Compound & System & Method & Remark & Difference of the Hf 4f binding energy from that of gaseous HfF4 (the solid's counted from the Fermi level, and the gas's from the vacuum level) [eV] \\
\hline
monoclinic HfO2(001) between TiN(111) electrodes & Hf atom (bonded to 6 O at 2.05 to 2.23 Å and 1 N at 2.17 Å; bonded to the added N; 2.7 Å into the monoclinic HfO2(001) from the electrode's outer plane) at interstitial N (1.4 Å outside the electrode's outer plane) in a stack & PBEsol ΔSCF on r2SCAN geometries & atoms' shifts narrowly missed their lab check; one small model of the interface; a final state screened by an electron from the metal, up to 1 eV under the poorly screened one; the oxide's binding energies are probably too high & -8.72 \\
monoclinic HfO2(010) between W(110) electrodes with 5.6 more O per nm² & Hf atom (bonded to 6 O at 2.01 to 2.74 Å and 1 W at 3.22 Å; 2.0 Å from the defect's centre; 2.6 Å into the monoclinic HfO2(010) from the electrode's outer plane) at an O vacancy (1.9 Å into the monoclinic HfO2(010) from the electrode's outer plane) in a stack & LAK ΔSCF on r2SCAN geometries & atoms' shifts narrowly missed their lab check; one small model of the interface; a final state screened by an electron from the metal, up to 1 eV under the poorly screened one; the oxide's binding energies are probably too high & -9.16 \\
TiN(111)/Hf$_{0.5}$Zr$_{0.5}$O$_{2}$ (orthorhombic)/TiN(111) + 5.6 O/nm² & Hf atom (bonded to 6 O at 2.01 to 2.31 Å and 1 F at 2.08 Å; bonded to the added F; 2.7 Å into the orthorhombic Hf0.5Zr0.5O2 from the electrode's outer plane that the polarization points towards) at F on O's site (3.8 Å into the orthorhombic Hf0.5Zr0.5O2 from the electrode's outer plane that the polarization points towards) in a stack & PBEsol ΔSCF on r2SCAN geometries & atoms' shifts narrowly missed their lab check; one small model of the interface; the oxide has a head-to-head domain wall; a final state screened by an electron from the metal, up to 1 eV under the poorly screened one; the oxide's binding energies are probably too high & -8.18 \\